Crystal, Symmetry, Method, Density of states N(E) averaged over approximately E_F ± 0.4 eV [states/eV per atom]
trigonal Ti3TaNb2Ru6, P-3m1, optB86b-vdW, 1.152